{"compound": "Ti2Cl3Br3", "system": "Sn substituting for Ti in a sheet, 1 in 8", "method": "PBE", "remark": "doubtful", "electron work function [eV]": 5.26}
{"compound": "intermetallic RuFe2(100)", "space_group": "Fmmm, #69", "system": "thickness t = 7.2 Å", "method": "PBE", "electron work function [eV]": 4.05}
{"compound": "HfZrN2 (hafnium zirconium nitride)", "space_group": "P-6m2, #187", "system": "(11-20)-oriented surface, thickness t = 6.3 Å", "method": "PBE", "electron work function [eV]": 3.78}
{"compound": "intermetallic TaMo(100)", "space_group": "Cmmm, #65", "system": "thickness t = 8.1 Å", "method": "PBE", "electron work function [eV]": 3.86}
{"compound": "Li3Mo2AlO6 (lithium molybdenum aluminum oxide)", "space_group": "C2/m, #12", "system": "(100)-oriented surface, thickness t = 9.0 Å", "method": "LDA", "electron work function [eV]": 4.36}
{"compound": "manganese distannide (MnSn2)", "space_group": "I4/mcm, #140", "system": "(101)-oriented surface, thickness t = 8.2 Å", "method": "LDA", "electron work function [eV]": 4.54}
{"compound": "intermetallic ScAu2(001)", "space_group": "I4/mmm, #139", "system": "thickness t = 13.2 Å", "method": "PBE", "electron work function [eV]": 4.78}
{"compound": "HfWC (hafnium tungsten carbide)", "system": "(11-20)-oriented film, t ≈ 8 Å, outermost Hf atoms replaced with Ta", "method": "r2SCAN", "electron work function [eV]": 3.82}
{"compound": "ZnSb2 (zinc antimonide)", "space_group": "Pa-3, #205", "system": "(001)-oriented surface, thickness t = 6.6 Å", "method": "r2SCAN+D4", "electron work function [eV]": 4.82}
{"compound": "TiSi", "space_group": "Cmmm", "system": "(100) surface, 5.5 Å film", "method": "vdW-DF-cx", "electron work function [eV]": 3.71}
{"compound": "indium monotelluride (InTe)", "system": "Br incorporated on the Te sublattice (BrTe) in a sheet, site fraction 1/18", "method": "r2SCAN", "remark": "doubtful", "electron work function [eV]": 3.90}
{"compound": "SnGe (tin germanide)", "space_group": "P63/mmc, #194", "system": "(10-10)-oriented surface, thickness t = 17.8 Å", "method": "r2SCAN", "electron work function [eV]": 4.31}
{"compound": "Si5CGe4", "space_group": "R3m", "system": "(11-20) surface, 5.6 Å film", "method": "PBEsol", "electron work function [eV]": 4.77}
{"compound": "MnP-type platinum silicide(010)", "system": "thickness t = 7.2 Å", "method": "r2SCAN", "electron work function [eV]": 4.94, "experiment": "PtSi (Pnma): work function 4.97 eV"}
{"compound": "ZrMoP2 (zirconium molybdenum phosphide)", "space_group": "P-6m2, #187", "system": "(11-20)-oriented surface, thickness t = 8.2 Å", "method": "PBE", "electron work function [eV]": 3.66}
{"compound": "alpha-tungsten(111)", "system": "thickness t = 5.5 Å", "method": "optB86b-vdW", "electron work function [eV]": 4.40, "experiment": "work function 4.45 eV (bcc, single crystal, (111) face, contact potential difference)"}
{"compound": "B2 YIr(110)", "space_group": "Pm-3m, #221", "system": "thickness t = 14.3 Å", "method": "r2SCAN", "electron work function [eV]": 3.78}
{"compound": "intermetallic Mg2AuCd(110)", "space_group": "Fm-3m, #225", "system": "thickness t = 9.4 Å", "method": "RPBE", "electron work function [eV]": 3.88}
{"compound": "intermetallic Fe3Pd(010)", "space_group": "Cmmm, #65", "system": "thickness t = 6.3 Å", "method": "PBE", "electron work function [eV]": 4.80}
{"compound": "HfTiS2Se2", "system": "Br incorporated on the S sublattice (BrS) in a sheet, 12.5% Br-doped, at an in-plane biaxial strain of -1.6%", "method": "PBEsol", "remark": "doubtful", "electron work function [eV]": 5.26}
{"compound": "zirconium diboride (ZrB2)", "system": "(11-20)-oriented film, t ≈ 9 Å, outermost Zr atoms replaced with Hf", "method": "PBE", "electron work function [eV]": 4.26}
{"compound": "TiMoN2 (titanium molybdenum nitride)", "space_group": "P-6m2, #187", "system": "(11-20)-oriented surface, thickness t = 7.0 Å", "method": "r2SCAN", "electron work function [eV]": 3.32}
{"compound": "α-gallium(100)", "system": "thickness t = 4.5 Å", "method": "PBEsol", "electron work function [eV]": 4.36, "experiment": "Ga (Cmce): work function 4.1 eV"}
{"compound": "rock-salt ZrN", "space_group": "Fm-3m", "system": "(110) surface, 4.8 Å film", "method": "PBE", "electron work function [eV]": 3.07, "experiment": "ZrN (Fm-3m): work function 3.9 eV"}
{"compound": "Ta2NbC3", "space_group": "Immm", "system": "(001) surface, 14.1 Å film", "method": "PBEsol", "electron work function [eV]": 4.22}
{"compound": "ε-FeSi", "space_group": "P213", "system": "(001) surface, 6.6 Å film", "method": "PBEsol", "remark": "doubtful", "electron work function [eV]": 4.70}
{"compound": "Ti", "system": "(11-20) film, about 9 Å thick, with Al for the outermost Ti", "method": "PBE", "electron work function [eV]": 4.27}
{"compound": "intermetallic WNi(110)", "space_group": "P4/mmm, #123", "system": "thickness t = 5.6 Å", "method": "r2SCAN", "electron work function [eV]": 4.31}
{"compound": "PtPdSe2S2(001)", "space_group": "P21/c, #14", "system": "thickness t = 8.4 Å", "method": "PBE", "electron work function [eV]": 5.09}
{"compound": "copper(II) oxide (CuO)", "space_group": "P42/mmc, #131", "system": "(101)-oriented surface, thickness t = 5.1 Å", "method": "PBEsol", "electron work function [eV]": 5.74, "experiment": "CuO (tenorite, C2/c): work function 5.3 eV"}
{"compound": "GeCrTe3", "system": "neutral Te-on-Cr antisite (TeCr) in a sheet, 30-atom supercell", "method": "PBEsol", "electron work function [eV]": 4.48}
{"compound": "intermetallic NiCu(110)", "space_group": "P4/nmm, #129", "system": "thickness t = 7.0 Å", "method": "PBEsol", "electron work function [eV]": 4.84}